DFT results

When an In dangling bond (backed by two As and two O) with Si in place of the In near the interface of Al2O3 on In-terminated InAs(001) (1.0 Å into InAs from interface 1 (cation-terminated top (001) face of InAs, in contact with Al2O3)) is calculated with DFT-r2SCAN (remark: one site in one model; one charge is only metastable; the defect moves or rebonds away from this site; the same calculation in HSE06 missed its lab check), the ε(+1/0) − E_VBM, InAs is 0.67 eV.